We ran LDA on tetragonal Ni3Cu [P4/mmm] and found that its average DOS within approximately ±0.2 eV of the Fermi level is 1.424 states/eV per atom, its mean Fermi velocity ⟨vF⟩ is 2.155 10⁵ m/s, its spin polarisation of the electronic states near the Fermi level is -70.42 % and its maximum local spin moment is 0.575 Bohr magnetons.